Calculated properties

formula & case & theory & remark & result \\
\hline
reaction Si(OSiH$_{3}$)(OH)F-OSiH$_{3}$ + HF + H$_{3}$PO$_{4}$ (aq, Si-O cleavage, SiO$_{2}$ cluster model) & with 3 extra water molecules treated explicitly, 1 mol L⁻¹ preassembled etchant, via an associative pathway & ωB97M-V/SMD//B3LYP-D4 & this method missed its lab check & gas-phase electronic energy component of the Gibbs free energy of activation at 25 °C -34.7 kJ/mol; implicit-solvent correction to the activation free energy at 25 °C 15.2 kJ/mol; zero-point component ΔE$_{ZPE}$ of the Gibbs activation energy at 25 °C 0.3 kJ/mol; thermal enthalpy term in the activation free energy at 25 °C -0.6 kJ/mol; entropic contribution (−TΔS‡) to the Gibbs free energy of activation at 25 °C 57.6 kJ/mol \\
the aqueous cleavage of the Hf-N bond of HfF3-NHHf(OH)3 (a cluster model of the oxidised surface of a nitride of Hf) by OH⁻ & 3 further explicit waters, etchant at 1 mol/L, hydrolysis & ωB97M-V/SMD//B3LYP-D4 & this method missed its lab check; the metal has fewer neighbors than in many solids, so may react far more easily than its film; the metal may hold too few waters; ωB97M-V's barriers on metals are below measured ones; forms with a further bridge, which can be much lower, were left out & gas-phase electronic energy component of the Gibbs free energy of activation at 25 °C 61.0 kJ/mol; implicit-solvent correction to the activation free energy at 25 °C 16.4 kJ/mol; zero-point component ΔE$_{ZPE}$ of the Gibbs activation energy at 25 °C 3.9 kJ/mol; thermal enthalpy term in the activation free energy at 25 °C -3.1 kJ/mol; entropic contribution (−TΔS‡) to the Gibbs free energy of activation at 25 °C 7.1 kJ/mol \\
Mo–O bond cleavage in MoO$_{2}$(OH)-OMoO$_{2}$OH (MoO$_{3}$ cluster model) by two HF molecules in aqueous solution & via initial addition of the incoming ligand to the metal, 1 M etchant as a preformed complex, 3 added explicit waters & ωB97M-V/SMD//B3LYP-D4 & this method missed its lab check; a lower path may exist; the metal has fewer neighbors than in many solids, so may react far more easily than its film; the metal may hold too few waters; ωB97M-V's barriers on metals are below measured ones; forms with a further bridge, which can be much lower, were left out & gas-phase electronic energy component of the Gibbs free energy of activation at 25 °C -15.0 kJ/mol; implicit-solvent correction to the activation free energy at 25 °C 38.9 kJ/mol; zero-point component ΔE$_{ZPE}$ of the Gibbs activation energy at 25 °C -1.0 kJ/mol; thermal enthalpy term in the activation free energy at 25 °C -0.4 kJ/mol; entropic contribution (−TΔS‡) to the Gibbs free energy of activation at 25 °C -0.9 kJ/mol \\
aqueous-phase Si–N bond breaking by HF in silicon nitride modeled by the Si(OH)$_{3}$-NHSiH$_{3}$ cluster & plus 6 explicit H2O, etchant conc. 1 M, proceeding associatively & ωB97M-V/SMD//B3LYP-D4 & this method missed its lab check; ωB97M-V's Si-N barriers are far below those from measured etch rates & gas-phase electronic energy component of the Gibbs free energy of activation at 25 °C -41.0 kJ/mol; implicit-solvent correction to the activation free energy at 25 °C 5.5 kJ/mol; zero-point component ΔE$_{ZPE}$ of the Gibbs activation energy at 25 °C 22.9 kJ/mol; thermal enthalpy term in the activation free energy at 25 °C -3.0 kJ/mol; entropic contribution (−TΔS‡) to the Gibbs free energy of activation at 25 °C 61.1 kJ/mol \\
the aqueous cleavage of the Si-N bond of SiF3-NHSiF3 (a cluster model of silicon nitride) by HF2⁻ & 3 further explicit waters, etchant at 1 mol/L, associative path & ωB97M-V/SMD//B3LYP-D4 & this method missed its lab check; ωB97M-V's Si-N barriers are far below those from measured etch rates & gas-phase electronic energy component of the Gibbs free energy of activation at 25 °C 95.9 kJ/mol; implicit-solvent correction to the activation free energy at 25 °C -57.1 kJ/mol; zero-point component ΔE$_{ZPE}$ of the Gibbs activation energy at 25 °C -4.5 kJ/mol; thermal enthalpy term in the activation free energy at 25 °C -0.1 kJ/mol; entropic contribution (−TΔS‡) to the Gibbs free energy of activation at 25 °C 1.4 kJ/mol \\
oxidation of the Si-H bond in the SiGe cluster model SiH(GeH$_{3}$)$_{2}$-H by aqueous peracetic acid & 3 additional explicit water molecules, 1 M etchant, single-step oxidation & ωB97M-V/SMD//B3LYP-D4 & this method missed its lab check & gas-phase electronic energy component of the Gibbs free energy of activation at 25 °C 133.5 kJ/mol; implicit-solvent correction to the activation free energy at 25 °C -34.8 kJ/mol; zero-point component ΔE$_{ZPE}$ of the Gibbs activation energy at 25 °C -4.8 kJ/mol \\
HF attack on a Si(OH)$_{2}$F-OSiH$_{3}$ cluster representing SiO$_{2}$ with Si–O bond rupture in aqueous medium & plus 6 explicit H2O, etchant conc. 1 M, proceeding associatively & ωB97M-V/SMD//B3LYP-D4 & this method missed its lab check & gas-phase electronic energy component of the Gibbs free energy of activation at 25 °C -5.7 kJ/mol; implicit-solvent correction to the activation free energy at 25 °C -33.8 kJ/mol; zero-point component ΔE$_{ZPE}$ of the Gibbs activation energy at 25 °C 12.8 kJ/mol; thermal enthalpy term in the activation free energy at 25 °C -4.0 kJ/mol; entropic contribution (−TΔS‡) to the Gibbs free energy of activation at 25 °C 64.7 kJ/mol \\
Ge-Ge bond-breaking attack of NH$_{2}$O⁻(aq) on the Ge(GeH$_{3}$)$_{3}$-GeH$_{3}$ cluster model of germanium & 3 additional explicit water molecules, 1 M etchant, direct pathway without adduct formation & ωB97M-V/SMD//B3LYP-D4 & this method missed its lab check; ωB97M-V's barriers for Ge and SiGe are far above those from measured etch rates & gas-phase electronic energy component of the Gibbs free energy of activation at 25 °C 89.7 kJ/mol; implicit-solvent correction to the activation free energy at 25 °C -3.6 kJ/mol; zero-point component ΔE$_{ZPE}$ of the Gibbs activation energy at 25 °C -9.0 kJ/mol; thermal enthalpy term in the activation free energy at 25 °C 1.7 kJ/mol; entropic contribution (−TΔS‡) to the Gibbs free energy of activation at 25 °C 51.7 kJ/mol \\
B-O bond cleavage in B(OH)$_{2}$-OSi(OH)$_{3}$ (a borosilicate glass cluster model) by F⁻ in aqueous solution & plus 4 explicit H2O, etchant conc. 1 M, proceeding associatively & ωB97M-V/SMD//B3LYP-D4 & this method missed its lab check & gas-phase electronic energy component of the Gibbs free energy of activation at 25 °C 42.4 kJ/mol; implicit-solvent correction to the activation free energy at 25 °C 25.8 kJ/mol; zero-point component ΔE$_{ZPE}$ of the Gibbs activation energy at 25 °C -5.3 kJ/mol; thermal enthalpy term in the activation free energy at 25 °C 0.2 kJ/mol; entropic contribution (−TΔS‡) to the Gibbs free energy of activation at 25 °C 0.5 kJ/mol \\
hydrolytic cleavage of the zirconium–oxygen bond of the ZrO$_{2}$ model compound Zr(OH)$_{3}$-OZr(OH)$_{3}$ by H2O in an aqueous medium & +2 explicit H2O, pure H2O, hydrolysis & ωB97M-V/SMD//B3LYP-D4 & this method missed its lab check; rough, as its top isn't a saddle; the metal has fewer neighbors than in many solids, so may react far more easily than its film; the metal may hold too few waters; ωB97M-V's barriers on metals are below measured ones; forms with a further bridge, which can be much lower, were left out & gas-phase electronic energy component of the Gibbs free energy of activation at 25 °C 51.4 kJ/mol; implicit-solvent correction to the activation free energy at 25 °C -3.4 kJ/mol; zero-point component ΔE$_{ZPE}$ of the Gibbs activation energy at 25 °C 0.8 kJ/mol; thermal enthalpy term in the activation free energy at 25 °C -2.3 kJ/mol; entropic contribution (−TΔS‡) to the Gibbs free energy of activation at 25 °C 4.2 kJ/mol \\
the aqueous cleavage of the Ge-O bond of Ge(OH)-OGeOH (a cluster model of GeO) by HF2⁻ & 3 further explicit waters, etchant at 1 mol/L, associative path & ωB97M-V/SMD//B3LYP-D4 & this method missed its lab check & gas-phase electronic energy component of the Gibbs free energy of activation at 25 °C 83.5 kJ/mol; implicit-solvent correction to the activation free energy at 25 °C -22.7 kJ/mol; zero-point component ΔE$_{ZPE}$ of the Gibbs activation energy at 25 °C -4.5 kJ/mol; thermal enthalpy term in the activation free energy at 25 °C -0.7 kJ/mol; entropic contribution (−TΔS‡) to the Gibbs free energy of activation at 25 °C -0.2 kJ/mol \\
the aqueous cleavage of the Si-N bond of SiF3-NHSi(CH3)3 (a cluster model of SiCN) by HF with H3O⁺ & 3 further explicit waters, etchant at 1 mol/L, its parts already together, associative path & ωB97M-V/SMD//B3LYP-D4 & this method missed its lab check; another path, with a much lower barrier, may be taken instead; ωB97M-V's Si-N barriers are far below those from measured etch rates & gas-phase electronic energy component of the Gibbs free energy of activation at 25 °C 21.9 kJ/mol; implicit-solvent correction to the activation free energy at 25 °C 67.9 kJ/mol; zero-point component ΔE$_{ZPE}$ of the Gibbs activation energy at 25 °C -11.4 kJ/mol; thermal enthalpy term in the activation free energy at 25 °C 5.9 kJ/mol; entropic contribution (−TΔS‡) to the Gibbs free energy of activation at 25 °C -13.4 kJ/mol \\
the aqueous cleavage of the Si-H bond of Si-H on the dimer of a nine-atom cage cut from Si(100) and capped with H (a cluster model of silicon) by F⁻ with NH4⁺ & 3 further explicit waters, etchant at 1 mol/L, its parts already together, associative path & ωB97M-V/SMD//B3LYP-D4 & this method missed its lab check & gas-phase electronic energy component of the Gibbs free energy of activation at 25 °C 28.0 kJ/mol; implicit-solvent correction to the activation free energy at 25 °C 55.9 kJ/mol; zero-point component ΔE$_{ZPE}$ of the Gibbs activation energy at 25 °C -13.7 kJ/mol; thermal enthalpy term in the activation free energy at 25 °C 3.3 kJ/mol; entropic contribution (−TΔS‡) to the Gibbs free energy of activation at 25 °C 47.8 kJ/mol \\
the aqueous oxidation of the Ge-Ge bond of GeH-Ge at a corner of a ten-atom cage cut from germanium and capped with H, as on a (111) face (a cluster model of germanium) by HO2⁻ & 3 further explicit waters, etchant at 1 mol/L, multistep oxidation & ωB97M-V/SMD//B3LYP-D4 & this method missed its lab check; ωB97M-V's barriers for Ge and SiGe are far above those from measured etch rates & gas-phase electronic energy component of the Gibbs free energy of activation at 25 °C -50.6 kJ/mol; implicit-solvent correction to the activation free energy at 25 °C 110.6 kJ/mol; zero-point component ΔE$_{ZPE}$ of the Gibbs activation energy at 25 °C 2.5 kJ/mol; thermal enthalpy term in the activation free energy at 25 °C 2.0 kJ/mol; entropic contribution (−TΔS‡) to the Gibbs free energy of activation at 25 °C 53.1 kJ/mol \\
Y-O bond breaking by aqueous H$_{2}$O$_{2}$ in the Y(OH)$_{2}$(H$_{2}$O)-OSi(OH)$_{3}$ cluster model of Y silicate without splitting the etchant's O-O bond & 1 M etchant, 3 more waters treated explicitly, bond from the metal to the incoming group forms first & ωB97M-V/SMD//B3LYP-D4 & this method missed its lab check; the metal has fewer neighbors than in many solids, so may react far more easily than its film; the metal may hold too few waters; ωB97M-V's barriers on metals are below measured ones; forms with a further bridge, which can be much lower, were left out & gas-phase electronic energy component of the Gibbs free energy of activation at 25 °C 63.6 kJ/mol; implicit-solvent correction to the activation free energy at 25 °C -28.1 kJ/mol; zero-point component ΔE$_{ZPE}$ of the Gibbs activation energy at 25 °C -3.1 kJ/mol; thermal enthalpy term in the activation free energy at 25 °C -1.9 kJ/mol; entropic contribution (−TΔS‡) to the Gibbs free energy of activation at 25 °C 4.3 kJ/mol \\
Si-O bond cleavage of Si(OH)$_{3}$-OH by aqueous OH⁻ & plus 4 explicit H2O, etchant conc. 1 M, proceeding associatively & ωB97M-V/SMD//B3LYP-D4 & this method missed its lab check & gas-phase electronic energy component of the Gibbs free energy of activation at 25 °C 70.7 kJ/mol; implicit-solvent correction to the activation free energy at 25 °C -16.4 kJ/mol; zero-point component ΔE$_{ZPE}$ of the Gibbs activation energy at 25 °C -5.3 kJ/mol; thermal enthalpy term in the activation free energy at 25 °C -0.8 kJ/mol; entropic contribution (−TΔS‡) to the Gibbs free energy of activation at 25 °C 1.2 kJ/mol \\